Simulation summary

| Compound | Symmetry | Case | Method | Assured density-of-states mass of the holes by G0W0 [mₑ] | Complexity factor of the holes by G0W0 | Assured complexity factor of the holes by G0W0 |
|---|---|---|---|---|---|---|
| radium titanium tin oxide (Ra₂TiSnO₆) | Fm-3m, no. 225 | start: HSE06, carriers: holes | G0W0 from HSE06 | 2.17 | 2.0 | 2.0 |